Computed values

At the rev-vdW-DF2//r²SCAN+rVV10 level, the reaction N (adatom) + Sb (top layer) → N (top layer) + Sb (adatom) (an adatom's exchange into the top layer) on clean Si(001)-(2×1) with its surface layer replaced by Sb (surface supercell of 2.36 nm²) (remark: not checked against measurements) shows an activation barrier relative to an intermediate of 0.52 eV and a reverse barrier of 2.38 eV.
At the HSE06-D3(BJ)//r²SCAN+rVV10 level, the reaction SiH2Cl2(g) → SiHCl2* + H* (dissociative adsorption) at the two atoms of one dimer (bare Si and bare Si) on bare Si(001)-2×1 surface with one Sn atom occupying the closest equivalent top-layer position that has no bond to the site (surface supercell of 2.36 nm²) (remark: r2SCAN+rVV10 missed its lab check on barriers) shows an activation barrier from the adsorbed state of 0.31 eV, an ETS relative to separated reactants of -0.37 eV, a reverse barrier of 2.11 eV and an effective energy barrier (largest climb from any state to any later state on the path) of 0.31 eV.
At the RPBE//r²SCAN+rVV10 level, the reaction SiH4(g) + H* → SiH3* + H2(g) (exchange with a surface group; the molecule's Si atom gives one of its own H atoms to the leaving group, and takes the surface's) at a surface Si atom on hydrogen-passivated silicon (001) surface with 2×1 periodicity (surface supercell of 2.36 nm²) (remark: not checked against measurements) shows an activation barrier from the adsorbed state of 2.20 eV, an ETS relative to separated reactants of 2.38 eV, a barrier for the back reaction of the adsorbed products of 2.30 eV and an energetic span of the reaction path, desorption included (largest rise from any state to a later one) of 2.38 eV.
At the rev-vdW-DF2//r²SCAN+rVV10 level, the reaction O-H* + AlH3(NMe3) → O-AlH2(NMe3)* + H2 (AlH3(NMe3) = trihydrido(trimethylamine)aluminium) on methylated amorphous SiO2 (a model of SiOCH), with 2.8 Si-CH3 and 1.4 OH per nm² (1.45 nm² cell) (remark: r2SCAN+rVV10 missed its lab check on barriers; one patch of a glass that a learned potential made; the slab may have a lower form) shows an Ea from the adsorbed state of 0.53 eV and an ETS relative to the separated reactants of -0.23 eV.
According to rev-vdW-DF2//r²SCAN+rVV10, the reaction [C5H7O2]* + Ru(EtCp)2 → EtCp* + [C5H7O2]Ru(EtCp)* (Ru(EtCp)2 = bis(ethylcyclopentadienyl)ruthenium) at a full inhibitor layer of acetylacetone (enol) (bound by Hacac + OH* → C5H7O2* + H2O; 3.3 per nm²), less one molecule per cell, on non-crystalline HfO2 with 6.7 surface OH groups per square nanometer (supercell area of 1.19 nm²) (remark: not checked against measurements; crowded by its periodic images; from a constrained structure, not a true saddle; one patch of a glass that a learned potential made) has an Ea from the adsorbed state of 5.05 eV.
At the ωB97M-V//r²SCAN+rVV10 level, the reaction O-H* + Hf(MeCp)2Me2 → O-Hf(MeCp)2Me* + CH4 (Hf(MeCp)2Me2 = dimethylbis(methylcyclopentadienyl)hafnium) on non-crystalline TiO2 with 4.1 surface OH groups per square nanometer (supercell area of 1.46 nm²) (remark: r2SCAN+rVV10 missed its lab check on barriers; one patch of a glass that a learned potential made) shows an Ea from the adsorbed state of 0.46 eV and an ETS relative to the separated reactants of -0.85 eV.
According to rev-vdW-DF2//r²SCAN+rVV10, the reaction SiH3CH3(g) → SiH2CH3* + H* (dissociative adsorption; SiH2CH3 goes to the Sb atom and H to the Si atom) at the two atoms of one dimer (bare Si and bare Sb) on clean (001) surface of silicon with 2×1 periodicity (surface supercell of 2.36 nm²) (remark: r2SCAN+rVV10 missed its lab check on barriers) has an activation barrier from the adsorbed state of 0.70 eV, an ETS relative to separated reactants of 0.26 eV, a reverse barrier of 1.07 eV and an effective energy barrier (largest climb from any state to any later state on the path) of 0.70 eV.
At the HSE06-D3(BJ)//r²SCAN+rVV10 level, the reaction O-GaMe2* + O → O-GaMe(CH2)* + OH (hydrogen abstraction by a radical; following O-H* + GaMe3 → O-GaMe2* + CH4; the grafted Ga is bonded to one O and one OH of the surface) on β-Ga2O3(010), hydroxylated, terminal OH 5.8 nm⁻², bridging OH 5.8 nm⁻² (surface supercell of 1.37 nm²) (remark: not checked against measurements; a spin crossing wasn't calculated) shows an activation barrier from the adsorbed state of 0.31 eV and an ETS relative to separated reactants of -0.01 eV.
At the HSE06-D3(BJ)//r²SCAN+rVV10 with a CCSD(T) cluster correction level, the reaction SnCl2(g) + H* → SnHCl2* (insertion in a surface bond) at a surface Ge atom next to Ge on (2×1) phase of H-capped Si(001) (simulation cell of area 2.36 nm²) (remark: not checked against measurements) shows an Ea (from the adsorbed state) of 1.52 eV, a TS energy relative to isolated reactants of 0.83 eV, a reverse barrier of 1.53 eV and an overall Ea (max. rise from any state to a later state) of 1.52 eV.
According to rev-vdW-DF2//r²SCAN+rVV10, the reaction MoCl5 → MoCl4* + Cl* at a full inhibitor layer of p-toluidine (bound by toluidine → C7H8N* + ½ H2; 2.0 per nm²) on bare W(110) slab (supercell area of 1.48 nm²) (remark: not checked against measurements; the adsorbed precursor is ionized, so this holds only at about one per cell; the inhibitors move aside, over an unknown barrier) has an Ea from the adsorbed state of 2.85 eV.
According to RPBE//r²SCAN+rVV10, the etch step *ReCl3 + *Cl → ReCl4(g) (the Re is an adatom, and takes Cl from the terrace) on Re(0001) whose terrace holds 5.7 Cl atoms per nm² (cell area 1.05 nm²) (remark: not checked against measurements) has an Ea of 0.23 eV and an ETS − E_products(ads) of 0.21 eV.
At the RPBE//r²SCAN+rVV10 level, the etch step *NbOF + *F → NbOF2(g) (the Nb is an adatom, and takes F from the terrace) on Nb(110) whose terrace holds 7.3 F atoms per nm² (cell area 1.23 nm²) (remark: not checked against measurements) shows an Ea of 0.72 eV and an ETS − E_products(ads) of 0.36 eV.
According to HSE06-D3(BJ)//r²SCAN+rVV10, the reaction O-H* + Hf(NMe2)4 → O-Hf(NMe2)3* + HNMe2 (Hf(NMe2)4 = tetrakis(dimethylamido)hafnium) on β-Si3N4(0001) with 6.0 OH and 6.0 NH per nm² (1.50 nm² cell) (remark: r2SCAN+rVV10 missed its lab check on barriers; a lower path may exist; the slab has a lower form) has an Ea from the adsorbed state of 0.03 eV and an ETS relative to the separated reactants of -1.00 eV.
At the RPBE//r²SCAN+rVV10 level, the reaction O-H* + O-SiH2Cl* → (O)2SiH2* + HCl (later ligand exchange; following O-H* + SiH2Cl2 → O-SiH2Cl* + HCl; the grafted Si is bonded to one O of the surface) on non-crystalline InGaZnO4 with 6.9 surface OH per nm² (surface supercell of 1.16 nm²) (remark: r2SCAN+rVV10 missed its lab check on barriers; may be largely strain; one patch of a glass that a learned potential made) shows an Ea of 0.92 eV, a reverse barrier from an intermediate of 0.70 eV and an energetic span of the reaction path, desorption included (largest rise from any state to a later one) of 0.92 eV.
According to r²SCAN+rVV10, the reaction O-H* + SiMe2(NMe2)2 → O-SiMe2(NMe2)* + HNMe2 (SiMe2(NMe2)2 = bis(dimethylamino)dimethylsilane) on hydroxylated ZrO2(-111) in the monoclinic phase, with 4.5 bridging OH/nm² (supercell area of 1.33 nm²) (remark: this method missed its lab check on barriers; includes a rearrangement of the surface) has an Ea from the adsorbed state of 1.04 eV.
According to optB88-vdW//r²SCAN+rVV10, the reaction O-H* + HfCp(OMe)3 → O-Hf(OMe)3* + CpH (HfCp(OMe)3 = (cyclopentadienyl)trimethoxohafnium) on non-crystalline Ta2O5 with 4.7 surface OH groups per square nanometer (supercell area of 1.27 nm²) (remark: r2SCAN+rVV10 missed its lab check on barriers; includes a rearrangement of the surface; one patch of a glass that a learned potential made; the slab has a lower form) has an Ea from the adsorbed state of 0.74 eV.